Computed values

Within DFT-PBEsol, Ta₄TiCrFe₂ [#123] (on the lattice of Ta4TiNbFe2) is found to have a density of states within about 0.2 eV of the Fermi level of 0.645 states/eV per atom, a spin polarisation near the Fermi level of 13.63 %, a largest spin moment on one atom of 0.743 μB and an orbital moment of the most magnetic element of 0.024 μB.
Pt₇Co [#139] was studied in DFT-r2SCAN (remark: not the ground state), where its density of states within about 0.4 eV of the Fermi level equals 1.107 states/eV per atom and its largest spin moment on one atom equals 2.402 μB.
Hf2VNi3 [R-3m] was studied in DFT (LDA), where its formation energy equals -0.38 eV/atom.
InYAl₂N₄ [#156] was studied in MACE-MPA-0 (machine-learned potential), where its volume equals 13.7 Å³/atom.
HfInTe₂ [#166] was studied in DFT-r2SCAN, where its density equals 6.766 g/cm³, its mean distance to the nearest neighbour equals 2.982 Å, its lattice constant a equals 3.905 Å, its lattice constant c equals 30.58 Å and its mean distance from the Te site to its 3 nearest neighbours equals 2.867 Å.
Mg₂Al [#63] was studied in DFT-r2SCAN, where its bulk modulus equals 51 GPa.
Zr4TaN4 [I4/m] (+1% biaxial strain in the (001) plane) was studied in BEEF-vdW, where its density of states within about 0.2 eV of the Fermi level equals 0.342 states/eV per atom, its energy relative to the unstrained cell equals 4.230 meV/atom and its mean in-plane stress, positive in tension equals 5.200 GPa.
Within DFT-r2SCAN, Pb₂Hg₃S₄Se [#160] (on the lattice of Pb2Cd3S4Se) is found to have a mean distance to the nearest neighbour of 2.641 Å and a mean distance from the Hg site to its 4 nearest neighbours of 2.589 Å.
K₂PdF₃Br [#38] was studied in B1WC, where its calculated smallest direct gap equals 2.497 eV.
lacunar spinel V₄GaS₈ [#216] (+1.5% biaxial strain in the (001) plane, other dimensions held) was studied in DFT-r2SCAN (remark: doubtful), where its energy relative to the unstrained cell equals 4.497 meV/atom.
Within DFT-PBEsol, Ga3AlN3P [R3m] (Cm order with 50% unlike pairs) is found to have a volume of 13.1 Å³/atom.
Within r2SCAN+rVV10, In₄N₂PAs [#25] (at 4.5 GPa) is found to have a calculated band gap of 0.00 eV.
AgAuTl₂Te₈ [#2] was studied in DFT-HSE06, where its calculated band gap equals 0.00 eV.
Within vdW-DF2, AgCuAuSn [#47] (remark: doubtful) is found to have a mean Fermi velocity of 11.53 10⁵ m/s.
Within DFT-HSE06, NaSbTe₂ [#43] (remark: doubtful: the cells may differ in a second way, such as a distortion that only some of them made, so their differences needn't come from the stated change) is found to have an energy relative to the C2/c order of 2.641 meV/atom.
Ti2Pt2SiGe [P21/m] (at 8 GPa) was studied in GAM, where its volume equals 14.4 Å³/atom.